Ba2CaPt7B2 (C2/m) by HSE12s -> mean density of states in a window of roughly ±0.4 eV centred on E<sub>F</sub> 0.182 states/eV per atom
La7 Ni16 (Fmm2, #42), Pt atom occupying a Ni lattice site (Pt<sub>Ni</sub>) (6-fold site), substitution level 1/32 by MS-PBEl -> mean density of states in a window of roughly ±0.4 eV centred on E<sub>F</sub> 0.664 states/eV per atom
Ca3 Ni1 Pd1(0 1 0) slab (P2<sub>1</sub>/m, #11), 6.2 Å thick layer by optB88-vdW -> E<sub>surf</sub> 1.0 J m⁻²
zircon GdVO<sub>4</sub>, Pt atom occupying a vanadium lattice site (Pt<sub>V</sub>), substitution level 1/6 by DD-PBE0 -> calculated gap between the highest occupied and lowest unoccupied levels 2.512 eV, total spin moment m<sub>s</sub> of the cell 43 μ_B, maximum site-projected spin moment 6.840 μ_B
Au1 Sn1 Sr1 Zn2(1 0 0) slab (I4mm, #107), 4.4 Å thick layer by DFT-r2SCAN -> vacuum work function 3.3 eV
Mo1 Si2 Ti2 (P4/mbm, #127), W atom occupying a Mo lattice site (W<sub>Mo</sub>), substitution level 1/6 by DFT-PBEsol -> substitution energy E<sub>sub</sub> 0.2 eV
Sn1 Ti8 (I4/mmm, #139), neutral Ti vacancy defect (v<sub>Ti</sub>) (next to 1 Sn and 11 Ti), in the tin-rich limit, using a cell of 27 atoms by r2SCAN+SOC (remark: doubtful: it includes the strain energy of another functional's geometry) -> ΔE<sub>f</sub> 2.5 eV
Ag2 Cu1 S4 Si1 (I-4, #82), Al atom occupying a Si lattice site (Al<sub>Si</sub>), substitution level 1/4 by BEEF-vdW -> substitution energy E<sub>sub</sub> -0.3 eV
ScAl2B3N6 (Cm), O substituting for N (site 3 of 6), 5.56% O by DD-RSH-CAM (remark: doubtful) -> calculated largest energy gap near the Fermi level 2.070 eV
Cu7 Zn2(10-10) slab (P-62m, #189), 18.0 Å thick layer by DFT-PBEsol -> vacuum work function 4.8 eV
MgGeO<sub>3</sub> ilmenite, Co atom occupying a Mg lattice site (Co<sub>Mg</sub>), substitution level 1/8 by r2SCAN+rVV10 -> total spin moment m<sub>s</sub> of the cell 3 μ_B, maximum site-projected spin moment 2.605 μ_B
Cr3Si-type Mo<sub>3</sub>Sn, W atom occupying a Sn lattice site (W<sub>Sn</sub>), substitution level 1/8 by optB88-vdW -> mean density of states in a window of roughly ±0.4 eV centred on E<sub>F</sub> 0.670 states/eV per atom
HfRh6Si4 (P-6m2), Co substituting for Rh (5-fold site), 1 in 18 by MACE-MPA-0 (machine-learned potential) -> substitution energy E<sub>sub</sub> 0.7 eV
F2 O1 Sn2 (C2/m, #12), neutral Sn vacancy defect (v<sub>Sn</sub>) (3-fold site), cell size N<sub>atoms</sub> = 30 by DFT-HSE06 -> calculated largest energy gap near the Fermi level 2.024 eV, calculated gap between the highest occupied and lowest unoccupied levels 2.024 eV
Fe4 Ga1 Zn1(1 1 0) slab (C2/m, #12), 3.5 Å thick layer by HISS (remark: doubtful: the result may have an error that comes from the set-up or the analysis) -> maximum site-projected spin moment 3.064 μ_B
O8 Ti3 V1 (C222, #21) by DFT-HSE06 -> calculated E<sub>g</sub> 2.4 eV
Co7 Cu7 Ru2 (P3m1, #156) by DFT-r2SCAN -> E<sub>form</sub> 0.1 eV/atom
Ge1 K1 Rb1 Zn1 (Amm2, #38) by MN15 -> calculated largest energy gap near the Fermi level 1.846 eV, calculated gap between the highest occupied and lowest unoccupied levels 1.846 eV
Al7 Ge1 In4 P12 (P1, #1), middle impurity pair by DFT-r2SCAN (remark: doubtful: the reference from which the result counts may be unsound) -> energy of the pair relative to the two isolated defects -0.226 eV
La2 O7 Ti2(1 1 0) slab (C2/m, #12), 5.8 Å thick layer by DFT-PBEsol -> E<sub>surf</sub> 0.8 J m⁻²
ordered Mg<sub>0.2</sub>Cd<sub>0.8</sub>Se<sub>0.2</sub>Te<sub>0.8</sub> (Cm, #8) by DFT-HSE06 -> E<sub>form</sub> -0.7 eV/atom
full-Heusler MnCo<sub>2</sub>Al, Fe atom occupying a Co lattice site (Fe<sub>Co</sub>), substitution level 1/16 by BEEF-vdW (remark: doubtful) -> substitution energy E<sub>sub</sub> 0.4 eV
At2 Cd1 (P-3m1, #164), two-dimensional structure, 1 layer thick by HLE16 -> ionization potential 7.4 eV
Al3 Cu2 Pt1 Zr3 (P-62m, #189) by EAM (force field) (remark: doubtful: it relaxed to a cell whose proportions differ from the given one's by over 8%) -> lowest Γ-point phonon frequency excluding acoustic modes (imaginary reported as negative) 62.52 cm-1
rock-salt AgF (Fm-3m), (001) surface, 12.2 Å film by rev-vdW-DF2 -> vacuum work function 5.7 eV
Al1 F9 V2 (P-3m1, #164), Co atom occupying a vanadium lattice site (Co<sub>V</sub>), substitution level 1/6 by DFT-PBEsol -> mean density of states in a window of roughly ±0.4 eV centred on E<sub>F</sub> 0.489 states/eV per atom, spin polarisation of the electronic states near the Fermi level 64.21 %, total spin moment m<sub>s</sub> of the cell 12.1 μ_B, maximum site-projected spin moment 2.655 μ_B
ordered LaCuAs<sub>0.25</sub>P<sub>0.75</sub> (Imm2, #44) by DFT-PBEsol -> volume per atom 20 Å³ per atom
Mg3CdGe2 (Pn-3m) by PET-OMat-S (machine-learned potential) -> speed of sound (shear waves, polycrystal) 2.494 km s⁻¹, θ<sub>D</sub> from the mean sound velocity 292.1 K
In3AlAs4 (P3m1), (11-20) surface, 6.3 Å film by DFT-HSE06 -> calculated E<sub>g</sub> 1.6 eV
Cu1 O4 Se1 (C2/c, #15), Te atom occupying a Se lattice site (Te<sub>Se</sub>), substitution level 1/6 by r2SCAN+D3(BJ)-ATM -> substitution energy E<sub>sub</sub> -0.2 eV
Cd2 Hg1 Mg3 S6 (Cm, #8), neutral Mg vacancy defect (v<sub>Mg</sub>) (site 2 of 3), cell size N<sub>atoms</sub> = 36 by DFT-r2SCAN -> average displacement of first-nearest-neighbor atoms away from the defect site -0.005 Å, maximum host-atom displacement 0.159 Å
Pb2Sn6Se5S3 (Cm) by SOGGA -> hole effective mass (harmonic mean over directions) 0.178 m₀